crystal	symmetry	case	method	remark	log10 of the equilibrium concentration per lattice site at 400 °C (stoichiometric crystal)	log10 of the equilibrium concentration per lattice site at 400 °C (0.2 at.% excess Al)	log10 of the equilibrium concentration per lattice site at 400 °C (0.2 at.% excess Zr)
Zr4Al3	#191	zirconium antisite on the aluminum site paired with aluminum interstitial, minimum-energy arrangement from the configurations searched	PBEsol + dilute-defect thermodynamics with r2SCAN vibrations	not checked against measurements	-31.1	-34.1	-28.2